Compound; System; Method; Remark; E_HOMO vs. vacuum level on the side with the atom [eV]; E_LUMO vs. vacuum level on the side with the atom [eV]
single Mn atom on free-standing ML 1T-PtSe2 with a top-bottom Se vacancy pair at the shortest possible separation; as adsorbed, periodic sheet model with 46 atoms; HSE06+rVV10 on r2SCAN+rVV10 geometries; -; -5.63; -4.57
Nb adatom on free-standing h-BN monolayer containing a four-atom nanopore (one N and its three nearest neighbours) with O in place of its 6 rim atoms; as adsorbed, periodic sheet model with 68 atoms; r2SCAN+rVV10; -; -2.87; -1.89
one Zn atom on free-standing monolayer h-BN with a divacancy; where it lands, in a periodic sheet of 70 atoms; HSE06+rVV10 on r2SCAN+rVV10 geometries; -; -6.40; -2.26
single tin adatom on suspended monolayer HfSe2 (1T polytype) without defects; as adsorbed, periodic sheet model with 48 atoms; HSE06+rVV10 on r2SCAN+rVV10 geometries; the spin state depends on the k-mesh; -4.65; -4.42